DFT results

## N on O's site near the interface of amorphous Al2O3 on amorphous In3GaZn2O8, 0.1 Å into the amorphous In3GaZn2O8 from interface 1, at a site bonded to 1 Al + 1 Ga + 1 In
HISS results
remark: one site in one model; one charge is only metastable; the glass itself may hold the carrier; includes a wider rearrangement of the stack; an unsure charge correction; its depth differs with its charge; the same calculation in HSE06 missed its lab check
transition level above valence band of amorphous In3GaZn2O8 (+3/+2): 3.26 eV

## near-interfacial O_i defect in an a-HfO₂/a-In₃GaZn₂O₈ stack, 1.0 Å into the amorphous HfO2 from interface 1, bonded to 1 In + 2 O at charge +2, bonded to 1 Hf + 1 In + 1 Zn at charge -2
DFT-r2SCAN results
remark: one site in one model; the same calculation in HSE06 missed its lab check
transition level above valence band of amorphous In3GaZn2O8 (0/-2): 0.63 eV